{"formula": "MgPd3", "sg": "Cmmm", "case": "-3.6% uniaxial strain along [001]", "xc": "vdW-DF-C09", "remark": "doubtful: the average over energy may be far from the value at the Fermi level itself, and can even change the other way", "density of states within about 0.2 eV of the Fermi energy [states/eV per atom]": 0.715, "⟨vF⟩ [10⁵ m/s]": 4.098}
{"formula": "ordered In0.5Ga0.5N", "sg": "Cm, monoclinic", "case": "+2.4% equibiaxial strain in (010)", "xc": "PET-OMAD-S (machine-learned potential)", "strain energy Es [meV atom⁻¹]": 13.62, "direction-averaged in-plane stress σip (positive for tension) [GPa]": 6.729}
{"formula": "ordered In0.5Al0.5Sb", "sg": "R3m, rhombohedral", "case": "+1.5% (0001) biaxial strain, out-of-plane dimension fixed", "xc": "DFT (PBE)", "effective mass of electrons [mₑ]": 0.03}
{"formula": "RuIr2TaO8", "sg": "Cmm2", "xc": "DFT (PBE)", "density of states within about 0.4 eV of the Fermi energy [states/eV per atom]": 0.412, "spin polarisation of the electronic states near the Fermi level [%]": -4.44, "max. atomic spin moment ms [μB]": 0.472}